## AgBiOCl2 (Cmcm, #63), nanosheet, 2L
r2SCAN+D3(BJ) results
remark: doubtful: the cells may differ in a second way, such as a distortion that only some of them made, so their differences needn't come from the stated change
hole mass (harmonic mean over directions): 2.414 m_e

## ZrGe2SiO8 (010) surface (Cmmm, #65), 9.6 Å slab
HSE06@PBE results
electron affinity: 4.38 eV

## BaAu2 (P6/mmm), neutral Au vacancy, 36-atom cell
r2SCAN meta-GGA results
mean outward shift of the defect site's first shell of neighbours: -0.098 Å
largest shift of a host atom: 0.098 Å

## ZrSnSe4 (P2/m, #10), nanosheet, 1 ML
optB88-vdW results
density of states within about 0.2 eV of the Fermi level: 0.209 states/eV per atom

## InCu3O2 (0001) surface (R-3m, #166), 9.7 Å slab
DFT-LDA results
theoretical band gap: 0.00 eV

## Na2H6SnO6 (R-3), sheet, 1 layer
PBE0@PBE results
electron affinity: 1.40 eV

## TiMo (Cmmm), neutral Mo vacancy, 32-atom cell, Ti-rich
DFT (PBEsol) results
defect formation energy: 2.81 eV

## RhSn (001) surface (P213, #198), 7.6 Å slab
DFT-LDA results
work function: 4.69 eV

## Na2LiN3C3O3 (Cm, #8)
DFT (PBEsol) results
hole mass (harmonic mean over directions): 2.525 m_e

## Pd3Ni3GeSi2 (P-6), In substituting for Si (next to 6 Ni and 3 Pd), 25% In
WC results
density of states within about 0.4 eV of the Fermi level: 0.370 states/eV per atom

## Ti3Co4Al5 (Pm, #6)
optB88-vdW results
density of states within about 0.4 eV of the Fermi level: 0.756 states/eV per atom

## 1T-TaS2 (P-3m1, #164)
r2SCAN+D3(BJ) results
lattice constant a: 3.364 Å
lattice constant c: 5.916 Å
density: 7.020 g/cm³
mean distance to the nearest neighbour: 2.465 Å
mean spacing of the layers: 5.916 Å
experimental value: a = 3.346, c = 5.86 Å (α, CdI2 type (C6), X-ray diffraction), density 7.1 g/cm³ (1s, pycnometry)

## Zr2N (P42/mnm, #136), O_N center, sublattice concentration 1/8
MACE-MPA-0 (machine-learned potential) results
substitution energy: -1.59 eV

## GeSiP2 (Cm)
MACE-MPA-0+D3(BJ) (machine-learned potential) results
bulk modulus: 44 GPa

## wurtzite SiGe, Sb_Ge center, sublattice concentration 1/18
optB88-vdW results
remark: doubtful: it includes the strain energy of another functional's geometry
substitution energy: 1.11 eV

## GeSiO4 (C2, #5)
DFT (PBEsol) results
mean electron mass: 0.61 electron masses

## InGaSeTe (P3m1, #156)
HSE06@PBE results
remark: doubtful: the gap is so narrow that the bands may be crossed or inverted
theoretical band gap: 0.13 eV

## wurtzite BN, Ge_B center, sublattice concentration 1/18
DFT (PBE) results
theoretical widest gap near the Fermi level: 4.800 eV
theoretical gap between filled and empty levels: 0.000 eV
experimental value: undoped BN (hexagonal, P63/mmc): band gap 5.8 eV (298 K)

## As4S3Se3 (Cm, #8), nanosheet, 1 ML
DFT-LDA results
remark: doubtful: it includes the strain energy of another functional's geometry
energy of formation: -0.10 eV per atom

## Sc5AlN6 (C2/m, #12)
DFT (PBE) results
energy of formation: -1.74 eV per atom

## SnPtS4 (P2/m, #10)
r2SCAN+rVV10 results
remark: doubtful: it includes the strain energy of another functional's geometry
energy of formation: -0.56 eV per atom

## W14TaMo (I-42m)
EAM (force field) results
bulk modulus: 264 GPa

## TaNbTe4 (P-6m2), neutral Te vacancy (next to 3 Nb), 24-atom cell, from the pure elements
PET-OMAD-S (machine-learned potential) results
remark: doubtful: it includes the strain energy of another functional's geometry
defect formation energy: 2.46 eV

## Ti2ZnSn (Pmmm, #47)
DFT (PBEsol) results
volume: 16.7 Å³ per atom

## Ni2GeSi (Pmn21), (100) surface, 5.1 Å film
PET-OMat-S (machine-learned potential) results
surface energy: 1.48 J/m²

## MgAl2 (P-3m1, #164), V_Al× center, Al-rich limit, 27-atom supercell
r2SCAN meta-GGA results
remark: doubtful: it includes the strain energy of another functional's geometry
defect formation energy: 0.84 eV

## cubic Laves phase LuAl2 (Fd-3m, #227), V_Al× center, 24-atom host supercell
r2SCAN meta-GGA results
density of states within about 0.4 eV of the Fermi level: 0.549 states/eV per atom

## CoB (100) surface (Pnma, #62), 5.2 Å slab
DFT (PBE) results
mean distance to the nearest neighbour: 1.901 Å
distance between the film's outermost nuclei: 4.055 Å
shortest distance between two atoms: 1.803 Å

## HfZrTiGeO8 (I-4, #82), F_i× center, 24-atom host supercell
DFT (PBEsol) results
net spin moment of the cell: 1 μB
largest spin moment on one atom: 0.207 μB

## Ti2Sn2S4Te3Se, nanosheet
PW91 results
remark: doubtful: it includes the strain energy of another functional's geometry
energy of mixing from TiSnS2Se2 and TiSnS2Te2 as such sheets: -0.467 meV/atom

## Pt3Se4Te2 (P3m1, #156), nanosheet, 2L
PBE+D3(BJ) results
remark: doubtful
work function: 5.19 eV

## L12 Fe3Ni (Pm-3m)
PW91 results
density of states within about 0.4 eV of the Fermi level: 1.256 states/eV per atom
spin polarisation near the Fermi level: -34.63 %
largest spin moment on one atom: 2.487 μB